First-principles data

Q: What does r2SCAN-D4//ωB97X-D3(BJ) give for gas-phase NH3 activation by Ir(CH2CHCH2)(CO)3 through oxidative addition to yield IrH(CH2CHCH2)(NH2)(CO)3 (remark: the same calculation in ωB97M-V missed its lab check on activation energies)?
A: The activation enthalpy ΔH‡ at 298 K for the singlet pathway from isolated reactants is 170.6 kJ mol⁻¹.

Q: What does CCSD(T)//ωB97X-D3(BJ) give for the electron-induced cleavage of a free MgF(NH2) molecule into neutral MgF, the NH2⁺ fragment ion and 2 outgoing electrons (remark: not checked against measurements)?
A: The thermochemical reaction threshold ΔE(0 K) is 14.69 eV.